DFT results

crystal	symmetry	system	functional	remark	k_L (T = 200 K) [W m-1 K-1]	k_L (T = 400 K) [W m-1 K-1]	k_L (T = 600 K) [W m-1 K-1]
β-Ga₂O₃	#12	Ni in an interstitial position (Niᵢ), charge state +2, 2 unpaired electrons, free-carrier scattering neglected, defect concentration 1 × 10²⁰ cm⁻³, directionally averaged	PBEsol (partly with r²SCAN force constants) + T-matrix and Boltzmann transport	the same calculation in r2SCAN missed its lab check on dopants that give free carriers; the defect's scattering is probably a little low; leaves out scattering by the defect's spin or reorientation	18.9	9.85	6.82
zinc-blende GaSb	-	Sb vacancy, net charge +1 per defect, number density 1 x 10^20/cm^3, scattering by free charge carriers excluded	r²SCAN + T-matrix and Boltzmann transport	this method missed its lab check on dopants that give free carriers; the defect's scattering is probably a little low; a lower structure may have been missed; this charge state may not be the stable one	12.2	8.10	6.22